First-principles data

Task: estimate the RPBE result for the (112) surface of TmNi2B2C (I4/mmm).
Answer: DFT-RPBE NH$_{3}$ dissociation barrier relative to the adsorbed molecule 0.79 eV, activation barrier E$_{a}$ for dissociating gaseous NH$_{3}$ on the surface, calculated with the RPBE functional 0.02 eV, dissociative chemisorption energy of NH$_{3}$ with fragments on neighbouring sites at the RPBE level -0.66 eV, RPBE transition-state energy for NH$_{3}$ dissociation 0.02 eV and ΔE$_{ads}$ of undissociated NH$_{3}$ at the RPBE level -0.77 eV